First-principles data

According to r2SCAN + spin-orbit coupling, Mn6C2N in P-31m has an orbital contribution to the Mn magnetic moment with spins oriented along the c axis of 0.013 μ_B and an orbital moment μL of Mn with magnetisation parallel to [1 −1 0] of 0.012 μ_B.
At the r2SCAN + spin-orbit coupling level, Fe3Hf2Ge in P63/mmc shows an orbital contribution to the Hf magnetic moment with spins oriented along the c axis of -0.045 μ_B, an orbital contribution to the Ge magnetic moment with spins oriented along the c axis of 0.000 μ_B, a m_orb(Hf) for M ∥ a of -0.054 μ_B and a m_orb(Ge) for M ∥ a of -0.003 μ_B.
According to r2SCAN + spin-orbit coupling, Co2FeScC in P4/mmm has an orbital contribution to the Co magnetic moment with spins oriented along the c axis of 0.022 μ_B and a m_orb(Fe) for M ∥ a of 0.027 μ_B.
At the r2SCAN + spin-orbit coupling level, RhFeZnO4 in Imma shows an orbital moment μL of Fe with magnetisation parallel to [014] of 0.021 μ_B and a m_orb(Fe) for M ∥ a of 0.017 μ_B.
At the r2SCAN + spin-orbit coupling level, Hf2MoCo3 in P63/mmc shows an orbital moment μL of Hf with magnetisation parallel to [120] of -0.012 μ_B, an orbital contribution to the Hf magnetic moment with spins oriented along the c axis of -0.008 μ_B, an orbital contribution to the Mo magnetic moment with spins oriented along the c axis of -0.005 μ_B and an orbital contribution to the Co magnetic moment with spins oriented along the c axis of 0.085 μ_B.
According to r2SCAN + spin-orbit coupling, W2FeB2 in Immm has an orbital moment μL of W for spins parallel to [0 −0.06 1] of -0.007 μ_B and an orbital moment μL of Fe for spins parallel to [0 −0.06 1] of 0.101 μ_B.
According to r2SCAN + spin-orbit coupling, FeCo2Ge2 in Pmma has an orbital moment μL of Fe for b-axis magnetisation of 0.059 μ_B and an orbital contribution to the Fe magnetic moment with spins oriented along the c axis of 0.056 μ_B.
According to r2SCAN + spin-orbit coupling, Rh3MnNa3S8 in R-3m has an orbital moment μL of Mn for spins parallel to [−0.32 −0.64 1] of 0.001 μ_B and a m_orb(Mn) for M ∥ a of 0.005 μ_B.
According to r2SCAN + spin-orbit coupling, VCa2O3 in Immm has an orbital moment μL of V for spins parallel to [0.07 1 0] of -0.024 μ_B.
At the r2SCAN + spin-orbit coupling level, VMnF4 in Cmmm shows an orbital contribution to the Mn magnetic moment with spins oriented along the c axis of 0.002 μ_B and a m_orb(Mn) for M ∥ a of 0.002 μ_B.
According to r2SCAN + spin-orbit coupling, Ru5CoNb6 in C2/m has an orbital moment μL of Co with magnetisation parallel to [201] of 0.065 μ_B and an orbital moment μL of Co for spins parallel to [0.02 0 1] of 0.064 μ_B.
At the r2SCAN + spin-orbit coupling level, FeLi6N4 in P42/nmc shows an orbital contribution to the Fe magnetic moment with spins oriented along the c axis of -0.006 μ_B, an orbital contribution to the N magnetic moment with spins oriented along the c axis of 0.003 μ_B, a m_orb(Fe) for M ∥ a of -0.006 μ_B and a m_orb(N) for M ∥ a of 0.002 μ_B.
At the r2SCAN + spin-orbit coupling level, CuLaON in P4/nmm shows an orbital contribution to the N magnetic moment with spins oriented along the c axis of -0.011 μ_B.
At the r2SCAN + spin-orbit coupling level, Ni2FeCr in I4/mmm shows an orbital contribution to the Cr magnetic moment with spins oriented along the c axis of -0.007 μ_B, an orbital contribution to the Fe magnetic moment with spins oriented along the c axis of 0.054 μ_B, a m_orb(Cr) for M ∥ a of -0.001 μ_B and a m_orb(Fe) for M ∥ a of 0.048 μ_B.
At the r2SCAN + spin-orbit coupling level, CrSiF6 in P-1 shows an orbital moment μL of Cr for spins parallel to [1 0.46 −0.55] of -0.012 μ_B.
At the r2SCAN + spin-orbit coupling level, CaCrFeP2 in I-4m2 shows an orbital contribution to the Cr magnetic moment with spins oriented along the c axis of -0.004 μ_B, an orbital contribution to the Fe magnetic moment with spins oriented along the c axis of 0.037 μ_B, a m_orb(Cr) for M ∥ a of -0.014 μ_B and a m_orb(Fe) for M ∥ a of 0.063 μ_B.
At the r2SCAN + spin-orbit coupling level, Sc2FeBiO6 in R3 shows an orbital moment μL of Fe for spins parallel to [0.25 1 −0.18] of 0.017 μ_B and an orbital moment μL of Fe for spins parallel to [1 −0.28 −0.40] of 0.017 μ_B.
According to r2SCAN + spin-orbit coupling, Sc4Co3Ir in Pmmm has a m_orb(Ir) for M ∥ a of 0.016 μ_B and an orbital moment μL of Ir for spins parallel to [0 1 0.57] of 0.022 μ_B.
At the r2SCAN + spin-orbit coupling level, CuMnAsS4 in Imma shows an orbital moment μL of Mn for b-axis magnetisation of 0.003 μ_B and an orbital contribution to the Mn magnetic moment with spins oriented along the c axis of 0.003 μ_B.
At the r2SCAN + spin-orbit coupling level, MnTi2S6 in P-3m1 shows an orbital contribution to the Mn magnetic moment with spins oriented along the c axis of 0.003 μ_B and a m_orb(Mn) for M ∥ a of 0.003 μ_B.
According to r2SCAN + spin-orbit coupling, RhNiFeV in Pmmm has a m_orb(Fe) for M ∥ a of 0.053 μ_B, a m_orb(Rh) for M ∥ a of 0.025 μ_B and an orbital moment μL of Fe for b-axis magnetisation of 0.053 μ_B.
According to r2SCAN + spin-orbit coupling, Ga2CoMn in P4/mmm has an orbital contribution to the Mn magnetic moment with spins oriented along the c axis of 0.019 μ_B and a m_orb(Mn) for M ∥ a of 0.015 μ_B.
According to r2SCAN + spin-orbit coupling, SnFeMn2N in P4/mmm has an orbital contribution to the Mn magnetic moment with spins oriented along the c axis of 0.013 μ_B, a m_orb(Mn) for M ∥ a of 0.030 μ_B and a m_orb(Fe) for M ∥ a of 0.054 μ_B.
According to r2SCAN + spin-orbit coupling, MnTiGeO6 in P42nm has an orbital contribution to the Mn magnetic moment with spins oriented along the c axis of -0.014 μ_B and a m_orb(Mn) for M ∥ a of -0.015 μ_B.
According to r2SCAN + spin-orbit coupling, Zr2MoCo in P4/mmm has an orbital contribution to the Zr magnetic moment with spins oriented along the c axis of -0.007 μ_B and a m_orb(Zr) for M ∥ a of -0.009 μ_B.
At the r2SCAN + spin-orbit coupling level, Al8Mn4Th in I4/mmm shows an orbital contribution to the Mn magnetic moment with spins oriented along the c axis of 0.027 μ_B and a m_orb(Mn) for M ∥ a of 0.013 μ_B.
According to r2SCAN + spin-orbit coupling, Zn4Au3Mn in I4/mmm has an orbital contribution to the Mn magnetic moment with spins oriented along the c axis of 0.023 μ_B and a m_orb(Mn) for M ∥ a of -0.002 μ_B.
According to r2SCAN + spin-orbit coupling, CoTi3 in Cmcm has an orbital contribution to the Co magnetic moment with spins oriented along the c axis of 0.025 μ_B and a m_orb(Co) for M ∥ a of 0.016 μ_B.
At the r2SCAN + spin-orbit coupling level, AgMnY2 in P4/mmm shows an orbital contribution to the Mn magnetic moment with spins oriented along the c axis of 0.004 μ_B, a m_orb(Y) for M ∥ a of -0.005 μ_B and a m_orb(Mn) for M ∥ a of 0.002 μ_B.
At the r2SCAN + spin-orbit coupling level, Co8HfSc3 in R3m shows a m_orb(Hf) for M ∥ a of -0.030 μ_B.
According to r2SCAN + spin-orbit coupling, ScFePd4Ga2 in P4/mmm has an orbital contribution to the Fe magnetic moment with spins oriented along the c axis of 0.043 μ_B and a m_orb(Fe) for M ∥ a of 0.051 μ_B.
According to r2SCAN + spin-orbit coupling, ScFePt2 in P4/mmm has an orbital contribution to the Fe magnetic moment with spins oriented along the c axis of 0.061 μ_B and a m_orb(Fe) for M ∥ a of 0.048 μ_B.